Within ωB97M-V//ωB97X-D3(BJ), gaseous ReO2F3 (name: trifluorodioxorhenium) is found to have a O 2p share of the orbital emptied by vertical ionization of 97 % and a root-mean-square radius of the orbital emptied by vertical ionization of 1.6 Å.

gaseous SeO2Br2 (name: dibromodioxoselenium) was studied in ωB97M-V//ωB97X-D3(BJ), where its O 2p share of the orbital emptied by vertical ionization equals 86 %, its Br 4p share of the orbital emptied by vertical ionization equals 13 % and its root-mean-square radius of the orbital emptied by vertical ionization equals 1.8 Å.

gaseous GeOF (name: fluorooxogermanium) was studied in ωB97M-V//ωB97X-D3(BJ) (remark: spin-contaminated), where its O 2p share of the orbital emptied by vertical ionization equals 84 %, its Ge 4s share of the orbital emptied by vertical ionization equals 8 % and its root-mean-square radius of the orbital emptied by vertical ionization equals 1.2 Å.

gaseous PtO(OH)2 (name: dihydroxooxoplatinum) was studied in ωB97M-V//ωB97X-D3(BJ), where its O 2p share of the orbital emptied by vertical ionization equals 71 %, its Pt 5d share of the orbital emptied by vertical ionization equals 27 % and its root-mean-square radius of the orbital emptied by vertical ionization equals 1.3 Å.

gaseous Sn(OH)(OiPr) (name: hydroxo(isopropoxo)tin) was studied in ωB97M-V//ωB97X-D3(BJ), where its O 2p share of the orbital emptied by vertical ionization equals 48 %, its Sn 5s share of the orbital emptied by vertical ionization equals 21 %, its Sn 5p share of the orbital emptied by vertical ionization equals 15 %, its H 1s share of the orbital emptied by vertical ionization equals 8 % and its root-mean-square radius of the orbital emptied by vertical ionization equals 2.0 Å.

gaseous Si(GeH3)(OMe)3 (name: (germyl)trimethoxysilane) was studied in ωB97M-V//ωB97X-D3(BJ), where its O 2p share of the orbital emptied by vertical ionization equals 38 %, its Ge 4p share of the orbital emptied by vertical ionization equals 30 %, its H 1s share of the orbital emptied by vertical ionization equals 12 %, its Si 3p share of the orbital emptied by vertical ionization equals 6 %, its share of the orbital emptied by vertical ionization that lies outside the free atoms' occupied shells equals 5 % and its root-mean-square radius of the orbital emptied by vertical ionization equals 2.1 Å.

gaseous TiF2(OH)2 (name: difluorodihydroxotitanium) was studied in ωB97M-V//ωB97X-D3(BJ), where its O 2p share of the orbital emptied by vertical ionization equals 85 %, its F 2p share of the orbital emptied by vertical ionization equals 9 %, its Ti 3d share of the orbital emptied by vertical ionization equals 5 % and its root-mean-square radius of the orbital emptied by vertical ionization equals 1.2 Å.

Within ωB97M-V//ωB97X-D3(BJ), gaseous Hf(OMe)4 (name: tetramethoxohafnium) is found to have a O 2p share of the orbital emptied by vertical ionization of 79 %, a H 1s share of the orbital emptied by vertical ionization of 14 %, a C 2p share of the orbital emptied by vertical ionization of 6 % and a root-mean-square radius of the orbital emptied by vertical ionization of 2.5 Å.